Simulation summary

RPBE on rescaled r²SCAN geometries gives Heᵢ in TiSi in Pnma, no. 62 (in a 1 bar helium atmosphere, barring compound formation) (remark: not checked against measurements) a log₁₀ solubility of He (He/host atomic ratio) at 100 °C of -60.0, a log₁₀ solubility of He (He/host atomic ratio) at 400 °C of -36.0 and a log₁₀ solubility of He (He/host atomic ratio) at 800 °C of -24.8.